Ba2Sr2ZrW3O6N6 (Cc)
functional: r2SCAN+rVV10
shear modulus μ: 65 GPa
tensile modulus: 169 GPa

MgV2O6·2H2O (C2/m)
functional: r2SCAN+rVV10
calculated density: 2.99 g/cc
formation energy with respect to competing phases: 16 meV atom⁻¹
cohesive energy: 4.96 eV per atom

ZnBe2Se3 (010) surface (Cc)
functional: DFT (r2SCAN)
remark: on (010), next to Se and Zn
Ea(H2* dissociation, r2SCAN): 1.11 eV
energy barrier for dissociating gaseous H2 on the surface (r²SCAN): 1.04 eV
DFT-r2SCAN energy of side-by-side H2 dissociation products: 0.96 eV
ETS(H2 dissociation, r²SCAN): 1.04 eV

SrO2 (I4/mmm), (001) surface
functional: DFT (r2SCAN)
specific surface energy: 0.32 J m-2

Co2Mn4O11 (P-1), element: O
functional: r2SCAN+U
energy to create one oxygen vacancy on a crystal facet: 1.03 eV

RbVO3 (Pbcm)
functional: DFT (r2SCAN)
magnetic moment: 0.00 μB/atom

GaAlP2 (Pna2_1), carriers: holes
functional: hybrid DFT (HSE06)
mh* in the lightest direction (HSE06): 0.66 m0
maximum effective mass of holes over all directions with the HSE06 hybrid functional: 1.06 m0
assured m*_DOS,h (HSE06): 0.75 m0
valence-band Nv*K* at the HSE06 level: 0.9
assured hole Fermi surface complexity factor (HSE06): 0.9
minimum vertical separation between the two highest valence bands near the VBM (HSE06): 0.04 eV

CsBe11Hf12VTe12 (Cm)
functional: r2SCAN+rVV10
cell volume per atom: 24.8 Å³ per atom

Bi23MoAs8Te24 (P1)
functional: r2SCAN+rVV10
largest atom-resolved magnetic moment: 2.03 μB
magnetization: 0.02 T
energy advantage of parallel spin alignment over the best alternative arrangement: 2 meV per magnetic atom

HfNi2Pt (P4/mmm)
functional: DFT (r2SCAN)
formation energy: -0.74 eV per atom

SrLa5Al8Th2O24 (P-4m2)
functional: DFT (r2SCAN)
magnetic moment: 0.00 μB/atom

La2MgTiO6 (P2_1/c), neutral oxygen vacancy (VO), oxygen chemical potential at its upper limit
functional: r2SCAN+U
formation enthalpy: 6.67 eV

Ba4La2Cu5TiO14 (P4/mmm)
functional: DFT (r2SCAN)
bulk modulus K: 113 GPa

Ru4SnGe2Si (P1), (10-1) surface
functional: DFT (r2SCAN)
specific surface energy: 1.71 J m-2

BaZn2(AsO4)2 (P2_1/c), neutral oxygen vacancy (VO), oxygen chemical potential at its upper limit
functional: DFT (r2SCAN)
formation enthalpy: 2.60 eV

Ba3NTe (Imma), (001) surface
functional: DFT (r2SCAN)
specific surface energy: 0.22 J m-2

Co2WAl (211) surface (Fm-3m)
functional: DFT (r2SCAN)
workfunction: 4.41 eV

RaSi2S5 (I-42d)
functional: DFT (r2SCAN)
bulk modulus K: 31 GPa

AcVO4 (I4_1/a)
functional: DFT (r2SCAN)
calculated density: 6.55 g/cc
formation energy with respect to competing phases: 27 meV atom⁻¹
cohesive energy: 6.53 eV per atom

LiBa24Sb6I29 (100) surface (C2/m)
functional: DFT (r2SCAN)
E_vac − E_VBM: 3.03 eV

La2SiO3S2 (I4/m)
functional: DFT (r2SCAN)
cell volume per atom: 18.2 Å³ per atom

Ti2W3SbAs9 (C2/m)
functional: DFT (r2SCAN)
calculated density: 9.03 g/cc
formation energy with respect to competing phases: 48 meV atom⁻¹
cohesive energy: 4.41 eV per atom
DOS at EF: 0.18 per eV per atom

V5Ag (P4/nmm)
functional: DFT (r2SCAN)
formation energy: 0.04 eV per atom

Ta4GeC2Sb2 (P-6m2)
functional: DFT (r2SCAN)
computed bandgap: 0.00 eV

CsSbO3 (R-3)
functional: derived from HSE06, and from the study of self-trapping (r2SCAN+rVV10, with the carrier's self-interaction removed)
computed energy gap minus the level depth of the self-trapped hole polaron: 1.62 eV

orthorhombic LiGaS2
functional: DFT (r2SCAN)
calculated density: 2.91 g/cc
formation energy with respect to competing phases: -103 meV atom⁻¹
cohesive energy: 3.77 eV per atom
measured: density = 2.94 g/cm³ (calculated X-ray density)

γ′-Ni3Al (221) surface
functional: DFT (r2SCAN)
workfunction: 4.54 eV

Sc2WO6 (P321)
functional: hybrid DFT (HSE06)
magnetic moment: 0.00 μB/atom

ScAg12 (Im-3)
functional: DFT (r2SCAN)
cell volume per atom: 18.1 Å³ per atom

Tl2TiO3 (Pnma)
functional: r2SCAN+rVV10
magnetic moment: 0.00 μB/atom

Rb2GdScO4 (P2/c)
functional: r2SCAN+rVV10
shear modulus μ: 56 GPa
tensile modulus: 142 GPa

W3SeS5 (Cmc21)
functional: HSE06+D3
cell volume per atom: 17.1 Å³ per atom